DFT results

r2SCAN + harmonic transition-state theory run on O vacancy close to the Si(001)/SiO2 interface, 0.1 Å into the Si from interface 1, total charge 0, reaction: Si-Si + HF → Si-F + H-Si (remark: one path at one site in one model; only H's modes are counted; no tunnelling; not checked against measurements) finished: hydrogen/deuterium rate ratio of the forward reaction at 125 °C = 3.9, hydrogen/deuterium rate ratio of the forward reaction at 400 °C = 2.4, kinetic isotope effect on the reverse rate constant, k_H/k_D, at 125 °C = 2.3, kinetic isotope effect on the reverse rate constant, k_H/k_D, at 400 °C = 1.8
r2SCAN + harmonic transition-state theory run on an N dangling bond (backed by two Si) near the interface of Si4O5N2 on Si(001), 3.7 Å into the amorphous Si4O5N2 from interface 2, total charge +1, reaction: N-H → bare N + H on a nearby anion (remark: one path at one site in one model; a carrier stays in the bands, so the reacting atoms have another charge; only H's modes are counted; no tunnelling; not checked against measurements) finished: hydrogen/deuterium rate ratio of the forward reaction at 125 °C = 2.7, hydrogen/deuterium rate ratio of the forward reaction at 400 °C = 2.0
r2SCAN + harmonic transition-state theory run on a Ga dangling bond (backed by two As and one O) near the interface of Al2O3 on cation-terminated In0.5Ga0.5As(001), 0.5 Å into the In0.5Ga0.5As from interface 1, the upper cation-terminated (001) face of In0.5Ga0.5As against Al2O3, total charge 0, reaction: Ga-H + H′2 → Ga-H′ + HH′ (remark: one path at one site in one model; only H's modes are counted; no tunnelling; not checked against measurements) finished: hydrogen/deuterium rate ratio of the forward reaction at 125 °C = 1.7, hydrogen/deuterium rate ratio of the forward reaction at 400 °C = 1.6, kinetic isotope effect on the reverse rate constant, k_H/k_D, at 125 °C = 1.7, kinetic isotope effect on the reverse rate constant, k_H/k_D, at 400 °C = 1.6
r2SCAN + harmonic transition-state theory run on O vacancy in the interfacial region of orthorhombic Hf0.5Zr0.5O2(100) on amorphous SiO2, 3.0 Å into the orthorhombic Hf0.5Zr0.5O2 from interface 1, total charge +2, reaction: H in the O vacancy + H on a nearby anion → the vacancy + H2 (remark: one path at one site in one model; the reactants have a lower arrangement; only H's modes are counted; no tunnelling; not checked against measurements) finished: hydrogen/deuterium rate ratio of the forward reaction at 125 °C = 2.6, hydrogen/deuterium rate ratio of the forward reaction at 400 °C = 1.9
r2SCAN + harmonic transition-state theory run on regular Si–O bond near the SiO2/Si0.75Ge0.25(001) interface, with the Si0.75Ge0.25 strained to Si, 0.8 Å into the amorphous SiO2 from interface 1, total charge 0, reaction: Si-O + NH3 → Si-NH2 + H-O (remark: one path at one site in one model; may include a change elsewhere in the stack; only H's modes are counted, with one too many at the saddle; no tunnelling; not checked against measurements) finished: hydrogen/deuterium rate ratio of the forward reaction at 125 °C = 2.8, hydrogen/deuterium rate ratio of the forward reaction at 400 °C = 1.7, kinetic isotope effect on the reverse rate constant, k_H/k_D, at 125 °C = 1.9, kinetic isotope effect on the reverse rate constant, k_H/k_D, at 400 °C = 1.4
r2SCAN + harmonic transition-state theory run on near-interface O vacancy in SiO2/GaN(1-100), 0.7 Å into the amorphous SiO2 from interface 1, total charge 0, reaction: the O vacancy + H2 → 2 H on its cations (remark: one path at one site in one model; an end point may not be fully relaxed; more than one step, with one saddle converged; only H's modes are counted; no tunnelling; not checked against measurements) finished: hydrogen/deuterium rate ratio of the forward reaction at 125 °C = 2.1, hydrogen/deuterium rate ratio of the forward reaction at 400 °C = 2.0
r2SCAN+rVV10 + harmonic transition-state theory run on O dangling bond with two Hf back bonds close to the interface of amorphous HfO2 on monolayer MoS2, 1.4 Å into the amorphous HfO2 from interface 2, total charge 0, reaction: O-H + H′2 → O-H′ + HH′ (remark: one path at one site in one model; only H's modes are counted; no tunnelling; not checked against measurements) finished: hydrogen/deuterium rate ratio of the forward reaction at 125 °C = 2.8, hydrogen/deuterium rate ratio of the forward reaction at 400 °C = 2.3, kinetic isotope effect on the reverse rate constant, k_H/k_D, at 125 °C = 2.6, kinetic isotope effect on the reverse rate constant, k_H/k_D, at 400 °C = 2.2